{"compound": "LiSbS2", "space_group": "No. 148", "method": "r2SCAN with independent particles and HSE06's gap", "spread of the onset of absorption between polarisations [eV]": 0.28, "electronic permittivity by independent particles": 8.73, "limiting solar efficiency of a film 500 nm thick [%]": 13.5, "absorption coefficient at 589 nm [per μm]": 1.13}
{"compound": "Hg2CdTe3", "space_group": "No. 9", "method": "r2SCAN with independent particles and HSE06's gap", "spread of the onset of absorption between polarisations [eV]": 0.00, "electronic permittivity by independent particles": 10.38, "limiting solar efficiency of a film 500 nm thick [%]": 17.7, "absorption coefficient at 589 nm [per μm]": 12.08}
{"compound": "K2HgGeTe4", "space_group": "No. 121", "method": "r2SCAN with independent particles and HSE06's gap", "spread of the onset of absorption between polarisations [eV]": 0.44, "electronic permittivity by independent particles": 7.42, "limiting solar efficiency of a film 30 nm thick [%]": 7.9, "absorption coefficient at 589 nm [per μm]": 9.33}
{"compound": "Sb8Se3S9", "space_group": "P-1", "method": "r2SCAN with independent particles and HSE06's gap", "spread of the onset of absorption between polarisations [eV]": 0.17, "electronic permittivity by independent particles": 13.79, "limiting solar efficiency of a film 500 nm thick [%]": 27.2, "absorption coefficient at 589 nm [per μm]": 11.07}